Simulation summary

With transition-state theory on r2SCAN+rVV10, we obtain for the reaction Ru(C5H5)(CO)2* + H2 → RuH(C5H5)(CO)2* + H* (with that H on an atom that held the fragment, and then RuC7H6O2 leaves to the gas) on amorphous SiO2 with 4.1 OH per nm², carrying the product of O-H* + RuCpEt(CO)2 → O-Ru(C5H5)(CO)2* + C2H6 (supercell area 1.45 nm², p$_{gas}$ = 10 Pa) (remark: not checked against measurements; one patch of a glass that a learned potential made; the precursor's own reaction is doubtful; the slab has a lower form) a lg(k$_{des}$/s⁻¹) for gaseous product desorption, T = 250 °C of 10.8 and a log10 of the reactive sticking probability at 250 °C of -12.3.